Calculated properties

ordered Hf0.5Zr0.5O2 [Pc], Sc substitutional on Hf next to a Ti substitutional on Hf, polar orthorhombic phase, Hf and Zr in alternate (001) planes, charge -1, atom: Ti with 7 O at 1.83 to 2.44 Å, part of the defect
functional: HSE06 ΔSCF on r2SCAN geometries
remark: such values missed their lab check, which had only other elements
Ti 2p core-level shift with respect to Ti_Hf in the 0 charge state: -0.28 eV

4H-SiC [P63mc], Ti on Si's site next to interstitial F, 4H polytype, charge -1, on the Si site with 4 C at 1.89 to 1.90 Å, atom: Ti with 1 F at 1.92 Å and 4 C at 2.02 to 2.06 Å, part of the defect
functional: PBEsol ΔSCF on r2SCAN geometries
remark: such values missed their lab check, which had only other elements
Ti 2p core-level shift with respect to Ti_Si in the 0 charge state: -0.36 eV